Simulation summary

crystal & case & functional & Voronoi spin population of the atom [electrons] & PAW-sphere s spin population of the atom [electrons] & spin-up minus spin-down p occupation in the atom's PAW sphere [electrons] \\
\hline
Si & Sc_i defect, charge +2, spin 1/2, about C3v symmetry, nucleus: Si with 4 Si at 2.35 Å, 5.97 Å from the atom with the most spin, mean of 3 alike & HSE06 & 0.006 & 0.001 & 0.002 \\